First-principles data

crystal & space group & case & theory & remark & result \\
\hline
CN3V4 & P3m1 & uniaxial strain ε = -2.25% along [11-20] & DFT (LDA) & - & average DOS within approximately ±0.2 eV of the Fermi level 0.707 states/eV per atom \\
VSnSSe3 & P3m1 & on the lattice of VPtSSe3 & DFT (LDA) & - & average DOS within approximately ±0.2 eV of the Fermi level 0.518 states/eV per atom; spin polarization near the Fermi level 74.69 %; maximum local spin moment 1.301 μ_B \\
InCuPtSn & F-43m & - & rSCAN & - & average DOS within approximately ±0.2 eV of the Fermi level 0.477 states/eV per atom; Fermi-surface average of v_F 7.733 10⁵ m/s \\
AgIn & P3m1 & uniaxial strain ε = +1.6% along [0001] & DFT (LDA) & doubtful & average DOS within approximately ±0.2 eV of the Fermi level 0.337 states/eV per atom \\
ordered AlAs0.5P0.5 & R-3m & - & TPSS & - & average DOS within approximately ±0.2 eV of the Fermi level 0.304 states/eV per atom; Fermi-surface average of v_F 7.007 10⁵ m/s \\
cubic perovskite CdTiO3 & Pm-3m & on the lattice of EuTiO3 & LDA (VWN) & doubtful & average DOS within approximately ±0.2 eV of the Fermi level 0.037 states/eV per atom \\
cubic Laves phase lanthanum dialuminide & - & - & rSCAN & - & average DOS within approximately ±0.2 eV of the Fermi level 0.584 states/eV per atom \\
ordered NiGe0.5Si0.5 & Pmc2_1 & -1.5% (100) biaxial strain & revTPSS & - & average DOS within approximately ±0.2 eV of the Fermi level 0.276 states/eV per atom \\
Ag3Cu3Sn2 & Pm & - & DFT-PBE & - & average DOS within approximately ±0.2 eV of the Fermi level 0.370 states/eV per atom \\
B2SiTa3 & P-3m1 & - & AM05 & - & average DOS within approximately ±0.2 eV of the Fermi level 0.366 states/eV per atom \\
Co2Cu & P4/mmm & - & DFT-PBE & - & average DOS within approximately ±0.2 eV of the Fermi level 1.461 states/eV per atom; Fermi-surface average of v_F 2.372 10⁵ m/s; spin polarization near the Fermi level -80.49 %; maximum local spin moment 1.769 μ_B \\
Pt3PdGe2Si2 & Pm & +1.5% biaxial strain in the (010) plane & r2SCAN+rVV10 & - & average DOS within approximately ±0.2 eV of the Fermi level 0.258 states/eV per atom \\
RhNi2Cu2 & I4/mmm & - & DFT-PBE & - & average DOS within approximately ±0.2 eV of the Fermi level 1.400 states/eV per atom; spin polarization near the Fermi level -52.71 %; maximum local spin moment 0.516 μ_B \\
Co2FeIn & Fm-3m & lattice parameters set to Co2FeAl values & WC & doubtful & average DOS within approximately ±0.2 eV of the Fermi level 0.334 states/eV per atom; spin polarization near the Fermi level 16.57 % \\
C3Ge2Si3Sn2 & P3m1 & - & RPBE & - & average DOS within approximately ±0.2 eV of the Fermi level 0.104 states/eV per atom \\
NaPb3 & P4/mmm & -0.75% (110) biaxial strain & WC & doubtful & average DOS within approximately ±0.2 eV of the Fermi level 0.525 states/eV per atom; Fermi-surface average of v_F 5.303 10⁵ m/s \\
HfWO4 & Cmmm & -1% biaxial strain in the (001) plane & BLYP & - & average DOS within approximately ±0.2 eV of the Fermi level 0.828 states/eV per atom; energy difference ΔE with respect to the unstrained lattice 2.587 meV per atom; half-trace of the in-plane stress tensor (compression negative) -3.106 GPa \\
CaFeNbO6Sr & F-43m & - & DFT-PBE & not the ground state; doubtful & average DOS within approximately ±0.2 eV of the Fermi level 0.166 states/eV per atom; spin polarization near the Fermi level 6.96 % \\
Nb4MoN5 & R-3m & - & PW91 & doubtful & average DOS within approximately ±0.2 eV of the Fermi level 0.498 states/eV per atom \\
CuWO3 & Pm-3m & - & DFT-PBEsol & - & average DOS within approximately ±0.2 eV of the Fermi level 0.230 states/eV per atom \\
CaZn2 & Imma & - & WC & - & average DOS within approximately ±0.2 eV of the Fermi level 0.527 states/eV per atom \\
Se & Pbam & - & DFT-PBEsol & - & average DOS within approximately ±0.2 eV of the Fermi level 0.492 states/eV per atom \\
HgS (mercury sulfide) & P6_3/mmc & - & PBE+D3(BJ) & - & average DOS within approximately ±0.2 eV of the Fermi level 0.220 states/eV per atom; Fermi-surface average of v_F 4.294 10⁵ m/s; total energy with respect to the P3221 structure 204.6 meV per atom \\
C3NbTaTi & I4mm & uniaxial strain ε = +1% along [110] & r2SCAN+rVV10 & - & average DOS within approximately ±0.2 eV of the Fermi level 0.317 states/eV per atom \\